Computed values

crystal  case  functional  remark  reaction energy to the adsorbed products, relative to the separated reactants [eV]
m-ZrO₂(-111) hydroxylated with 4.5 bridging OH nm⁻²  reaction O-H* + HfCl4 → O-HfCl3* + HCl at a full inhibitor layer of butylphosphonic acid (bound by BuPO3H2 + OH* → PC4H10O3* + H2O; 4.5 per nm²), less one molecule per cell,, slab cell with a surface area of 1.33 nm²  ωB97M-V//r2SCAN+rVV10  not checked against measurements; other bonds change too; the reference layer relaxed to a lower form  -0.27